Calculated properties

Task: estimate the PBEsol result for BaFeSO6 [P312].
Answer: lowest zone-center optical phonon frequency (negative if imaginary) 98.72 1/cm

Task: estimate the PET-OMAD-S (machine-learned potential) result for ZrAu₄ [I4/m].
Answer: lowest zone-center optical phonon frequency (negative if imaginary) 78.85 1/cm

Q: What does PBEsol give for CdAlPS [R3m]?
A: The lowest zone-center optical phonon frequency (negative if imaginary) is 66.70 1/cm, the average high-frequency dielectric constant is 7.226 and the direction-averaged n(0) is 2.688.

Q: What does SevenNet-0 (machine-learned potential) give for PbMn₂SeTe₂ [P3m1] (remark: not the ground state)?
A: The lowest zone-center optical phonon frequency (negative if imaginary) is 17.67 1/cm.

Q: What does PBEsol give for AlGaWO6 [P-31c]?
A: The lowest zone-center optical phonon frequency (negative if imaginary) is 68.32 1/cm, the average high-frequency dielectric constant is 5.318, the direction-averaged n(0) is 2.306 and the double refraction (n_e − n_o) is -0.234.

Q: What does MACE-MPA-0 (machine-learned potential) give for Zn₃HfSnO₇ [I4mm]?
A: The lowest zone-center optical phonon frequency (negative if imaginary) is -244.6 1/cm.

Task: estimate the PET-MAD-S 1.6 (machine-learned potential) result for ordered Cd₀.₂₅Hg₀.₅Zn₀.₂₅Te [R3m].
Answer: lowest zone-center optical phonon frequency (negative if imaginary) 17.22 1/cm

Task: estimate the PBEsol result for Li6AsBi [P-6m2].
Answer: lowest zone-center optical phonon frequency (negative if imaginary) 62.06 1/cm

Q: What does rVV10 give for C₂₆H₁₇F₂NO₄ [P1̄] (under 2 GPa pressure)?
A: The lowest zone-center optical phonon frequency (negative if imaginary) is 40.10 1/cm.

Task: estimate the PET-OMat-S (machine-learned potential) result for CuNbO₃ [R3̄].
Answer: lowest zone-center optical phonon frequency (negative if imaginary) 49.58 1/cm

Task: estimate the PET-OMat-S (machine-learned potential) result for MgTiCuGa [Pmmm].
Answer: lowest zone-center optical phonon frequency (negative if imaginary) 82.80 1/cm

Q: What does r2SCAN give for ZrB₂C [R3̄m]?
A: The lowest zone-center optical phonon frequency (negative if imaginary) is -80.78 1/cm.

Q: What does MACE-MPA-0 (machine-learned potential) give for Ni₄Ru₅Cu [P4/mmm]?
A: The lowest zone-center optical phonon frequency (negative if imaginary) is 60.47 1/cm.

Q: What does PBEsol give for Y₂CoPd₃ [R3̄m]?
A: The lowest zone-center optical phonon frequency (negative if imaginary) is 56.52 1/cm.

Q: What does PBEsol give for Fe₅Mn₃ [I4/mmm]?
A: The lowest zone-center optical phonon frequency (negative if imaginary) is 194.2 1/cm.

Task: estimate the PBEsol result for Hf₅Fe₄Al [P4/mmm].
Answer: lowest zone-center optical phonon frequency (negative if imaginary) 44.23 1/cm

Q: What does PET-MAD-S 1.6 (machine-learned potential) give for ordered In₀.₂Sc₀.₈N [I4/m]?
A: The lowest zone-center optical phonon frequency (negative if imaginary) is 174.3 1/cm.

Q: What does SevenNet-0 (machine-learned potential) give for Zr2PdSi2 [C2/m]?
A: The lowest zone-center optical phonon frequency (negative if imaginary) is 75.57 1/cm.

Task: estimate the PET-OMat-S (machine-learned potential) result for Nb4WB6 [Cmmm].
Answer: lowest zone-center optical phonon frequency (negative if imaginary) 99.23 1/cm

Q: What does MACE-MPA-0 (machine-learned potential) give for TiZr₂N [Immm]?
A: The lowest zone-center optical phonon frequency (negative if imaginary) is 143.1 1/cm.

Task: estimate the rVV10 result for C₁₀H₁₈Br₂N₄S₂Sn [P1̄] (under 2 GPa pressure).
Answer: lowest zone-center optical phonon frequency (negative if imaginary) 47.43 1/cm

Q: What does CHGNet 0.3.0+D3(BJ) (machine-learned potential) give for C₆F₈O₄ [P1̄] (under 6 GPa pressure)?
A: The lowest zone-center optical phonon frequency (negative if imaginary) is 76.10 1/cm.

Q: What does PET-MAD-S 1.6+D3(BJ) (machine-learned potential) give for C₄H₄GaI₃N₂ [P1̄]?
A: The lowest zone-center optical phonon frequency (negative if imaginary) is 11.54 1/cm.

Q: What does MEAM (force field) give for MnNi₇ [I4/mmm]?
A: The lowest zone-center optical phonon frequency (negative if imaginary) is 152.0 1/cm.